Crystal; Space group; Theory; Remark; Formation energy [eV per atom]; experimental value
Mg1 Sb2 Sr2; Cmc21; PET-OMat-S (machine-learned potential); -; -0.92; -
N2 Ti1 Zn1; I-42d; WC; doubtful: it includes the strain energy of another functional's geometry; -0.91; -
Ge2 Nb1; Fddd; PET-OMAD-S (machine-learned potential); -; -0.45; Ge2 Nb1 (hexagonal, P6222): formation enthalpy = -87.1 kJ/mol, or -0.301 eV/atom (298 K, derived from disproportionation temperature and thermodynamic data)
CsCl-type PdAl; -; PBEsol; -; -0.90; PdAl (phase not stated): formation enthalpy = -180 kJ/mol
CuInI4; I-4; PBEsol; -; -0.58; -
Al5 Ir4 Pt1; P4/mmm; N12; -; -0.94; -
Mo1 Ru1 Zr1; I4mm; PBEsol; -; -0.08; -
Al3 Bi2 P1; P3m1; r2SCAN+D3(BJ)-ATM; -; -0.11; -